First-principles data

formula	case	method	distance from the V atom to its nearest neighbour, Se (charge +1) [Å]	displacement of the V atom from the lattice site (charge +1) [Å]	distance from the V atom to its nearest neighbour, Se (charge 0) [Å]	displacement of the V atom from the lattice site (charge 0) [Å]	distance from the V atom to its nearest neighbour, Se (charge -1) [Å]	displacement of the V atom from the lattice site (charge -1) [Å]
monoclinic arsenic(III) selenide	vanadium dopant on an arsenic site, on the 4e site with 3 Se neighbours at a mean 2.42 Å	r2SCAN+rVV10	2.32	0.48	2.37	0.15	2.53	0.36